First-principles data

formula & symmetry & case & method & remark & result \\
\hline
WMo2S3Se3 & Cm & sheet, 1 layer & HSE06@PBE & doubtful & VBM depth below vacuum 5.5 eV \\
Hg3O2Cl2 & P21/c & - & r²SCAN & - & computed direct gap Eg,dir 0.672 eV \\
NbSi3C4 & P3m1 & - & PET-OMat-S (machine-learned potential) & - & compression modulus 195 GPa \\
TiNbO4 & P-421m & neutral vacancy on the titanium sublattice, supercell of 24 atoms & LDA & - & avg. 1NN radial relaxation around the defect (+ outward, − inward) 0.153 Å; displacement d_max of the most displaced host atom 0.197 Å \\
ordered Ta0.25Nb0.75 & Fm-3m & - & PET-MAD-S 1.6 (machine-learned potential) & without LO-TO splitting & maximum zone-center phonon frequency (no LO-TO splitting) 185 1/cm \\
AgReO4 & I41/a & neutral vacancy on the silver sublattice, supercell size: 24 atoms, reference: pure elements & PBEsol & - & defect formation energy 1.2 eV \\
MnCo & P-6m2 & (11-20) surface, 6.1 Å film & WC & doubtful & density of states within about 0.2 eV of the Fermi energy 1.464 states/eV per atom; degree of spin polarisation around EF -11.89 %; maximum spin magnetic moment on a single atom 3.355 μ_B \\
TiNbW2Al12 & Fmmm & gallium on the aluminum site (next to 8 Al, 1 Nb, 1 Ti and 2 W), 1 in every 24 substituted & r2SCAN+SOC & - & density of states within about 0.4 eV of the Fermi energy 0.269 states/eV per atom \\
MgHgZnTe3(11-20) slab & P3m1 & slab thickness = 9.0 Å & PBEsol & - & surface energy γ 0.3 J m⁻² \\
Ba4SnPbO8 & Cmmm & - & LDA & - & heat of formation -2.6 eV atom⁻¹ \\
ordered Sc0.8Al0.1In0.1N & P2/m & - & LAK & doubtful: it includes the strain energy of another functional's geometry & heat of formation -1.7 eV atom⁻¹ \\
InAlO3(11-20) slab & R3c & slab thickness = 10.3 Å & vdW-DF-cx & - & EA 4.8 eV \\